vdW-DF2 gives C2H2 adsorbed on bare Rh(111) (coverage 1.01 per nm², intact) a shortest bond from adsorbate C to surface Rh of 2.04 Å.